| Formula | Case | Theory | Remark | Result |
|---|---|---|---|---|
| Si(110), with one H on each top Si atom | reaction Si-H* + SnCl4 → Si-Cl* + SnHCl3, 1.25 nm² cell | r2SCAN+rVV10 | - | length of the Si-Cl bond created by the reaction, measured in the product 2.09 Å |
| α-cristobalite SiO2(101) with 4.9 single silanols per nm² | etch step (*O)2(*S)SiF + HCl(g) → (*O)2SiClF + *SH (HCl breaking the Si-S back bond; S in place of one of the site's O neighbours), 1.63 nm² cell | r2SCAN+rVV10 | - | Si–Cl distance of the newly created bond at the product geometry 2.04 Å; S–H distance of the newly created bond at the product geometry 1.34 Å |
| Si<sub>0.5</sub>Ge<sub>0.5</sub>(100)-(2×1) with one H per dimer atom | etch step (*Ge)2(*GeH)SiH + HCl(g) → (*Ge)2SiHCl + *GeH2 (HCl breaking the Si-Ge dimer bond), initial first coordination shell of one Si: H at 1.49 Å and Ge at 2.38, 2.39, 2.44 Å, in-plane cell area 1.22 nm² | r2SCAN+rVV10 | one random arrangement of the alloy | equilibrium length of the newly formed Si-Cl bond in the optimized product structure 2.07 Å; equilibrium length of the newly formed Ge-H bond in the optimized product structure 1.52 Å |